Simulation summary

With r²SCAN molecular dynamics, we obtain for one impact of a neutral 50 eV Ar atom on (2×1)-reconstructed silicon (100) surface with one hydrogen atom bonded to each dimer atom (θi = 0°, aim point 0.1 Å off the centre of the largest gap between the top atoms, impact parameters 1.91 Å to Si (1.2 Å below the top) and 0.15 Å to Si (2.5 Å below the top), T = 0 K, at the instant of maximum force on the projectile) (remark: the slab is thin for this impact; one trajectory, not a mean) a depth of the projectile (below the host's highest atom, negative above it) of 1.34 Å.